| Crystal | Space group | Theory | Remark | Heat of formation [eV atom⁻¹] |
|---|---|---|---|---|
| BaGe2F6 | Immm | r2SCAN | - | -2.66 |
| Cd2SiO4 (cadmium orthosilicate) | C2/m, monoclinic | LDA | - | -1.93 |
| N4Si2SrZn | I-4, tetragonal | WC | doubtful: it includes the strain energy of another functional's geometry | -0.90 |
| Cr3Ir2PdZr6 | Cmmm, orthorhombic | PBEsol | - | -0.34 |
| AsCdGaS | R3m, rhombohedral | PET-MAD-S 1.6 (machine-learned potential) | - | -0.62 |
| As2Ga5N2Sb | R3m, rhombohedral | r2SCAN | - | -0.06 |
| CuMgPtTi | F-43m, cubic | MACE-MPA-0 (machine-learned potential) | - | -0.53 |
| AlCuTa | Imma, orthorhombic | HSE06 | - | -0.29 |
| half-Heusler CdLiSb | - | LDA | - | -0.39 |
| BiKLi2S4 | I-42m, tetragonal | r2SCAN | - | -0.91 |
| Mg3O8Ta2 | R-3m, rhombohedral | r2SCAN | - | -2.99 |
| BiMoN3 | Cmcm, orthorhombic | SevenNet-l3i5 (machine-learned potential) | - | 0.17 |
| CaRhGe3 | I4mm | PBEsol | - | -0.59 |
| Al2HfO5 | C2/c | r2SCAN+D3(BJ)-ATM | doubtful: it includes the strain energy of another functional's geometry | -3.40 |
| Na2S4SnZn | I-42m, tetragonal | r2SCAN | - | -0.97 |
| HfMoPt4 | Pmmm, orthorhombic | rev-vdW-DF2 | doubtful: it includes the strain energy of another functional's geometry | -0.69 |
| Lu2N | R-3m, rhombohedral | optB88-vdW | doubtful: it includes the strain energy of another functional's geometry | -1.41 |
| CdMg4S2Se3 | Imm2, orthorhombic | PBEsol | - | -1.16 |
| CuSe2V | P63mc, hexagonal | HSE06 | - | -0.58 |
| Ag2Au2La | I4/mmm, tetragonal | WC | - | -0.38 |
| HfLuO6Sb | P312, trigonal | SevenNet-0+D3(BJ) (machine-learned potential) | - | -2.86 |
| Al6As7B | R3m, rhombohedral | optB86b-vdW | doubtful: it includes the strain energy of another functional's geometry | -0.32 |
| CSi6Sn | Cm, monoclinic | TPSS | doubtful: it includes the strain energy of another functional's geometry | 0.27 |
| CsNa2SbSe4 | I-42m, tetragonal | r2SCAN+SOC | - | -0.95 |